1. SiH2(NMe2)2 adsorbed on bare Co(0001), coverage 1.19 per nm², reacted: split into SiC4H13N2 (on Co) and H (on Co), 1 Si-H bond opened: r2SCAN+rVV10 (remark: this method missed its lab check; other products may be lower) E_ads for reactive adsorption from the gas phase (negative if exothermic) -2.91 eV
2. cyclo[CCH2CH2CH(O)CHCH2CH2CH] surface species on rhodium (111): rev-vdW-DF2 (remark: this method missed its lab check) formation energy w.r.t. H2O(g) + CH4(g) + H2(g) 7.00 eV
3. diamond (carbon), C–H defect pair (C_i–H_i), charge +1, atom: C with 1 H at 1.01 Å and 3 C at 1.30 to 1.45 Å, part of the defect: r2SCAN ΔSCF (remark: such values missed their lab check; it made C-H's shift too negative) C 1s core-level binding energy shift from the defect-free crystal -0.78 eV
4. splitting of chemisorbed SiHN(CH3)2 into adsorbed SiN(CH3)2 and a hydrogen adatom on Si-terminated TaSi2(10-12): rev-vdW-DF2 d(Si–H) at the transition state for the bond being cleaved 1.97 angstrom, transition-state imaginary-mode wavenumber with immobile slab atoms, sign dropped 253 1/cm, Bader charge on the adsorbate in the transition state (net) -0.30 e, zero-point vibrational energy correction to the forward reaction barrier -0.09 eV
5. bare Ru(0001), reaction ZnEt* → Zn* + Et* (further dissociation; following ZnEt2 → ZnEt* + Et*; the grafted Zn is bonded to three Ru of the surface), 1.01 nm² cell: transition-state theory on RPBE//r2SCAN+rVV10 (remark: not checked against measurements) log10(k/s⁻¹) at 100 °C 2.1, log10(k/s⁻¹) at 200 °C 4.2, log10(k/s⁻¹) at 300 °C 5.6, log10(k/s⁻¹) at 400 °C 6.6
6. hexagonal cadmium sulfide (CdS) (P6_3mc), Te replacing S at the I_2 fault, (0001) plane,, defect charge of 0: HSE06 on r2SCAN geometries (remark: not checked against measurements) ΔE_seg (site adjacent to the fault plane, nearest position, negative = segregation favored) -0.027 eV
7. gas-phase reaction SiHCl3 + H2O2 → SiHCl2OOH + HCl: ωB97X-D3(BJ) length of the newly formed Si–O bond in the first product 1.66 angstrom, Si-O Mayer BO (bond formed, product 1) 1.22, q_Si (Hirshfeld, product 1) 0.39 e, length of the newly formed H–Cl bond in the second product 1.28 angstrom, MBO(H–Cl) for the new bond in the second product 0.99
8. amorphous AlN, one H2O molecule, at one cell's lowest site, centred 2.11 Å from the nearest atom of the undisturbed glass, closest contact H to N 1.39 Å: rev-vdW-DF2 on r2SCAN+rVV10 geometries (remark: not checked against measurements; a learned potential made the glass; for the intact gas, which may also react with the glass) insertion energy (from the gas phase, negative when bound) 0.84 eV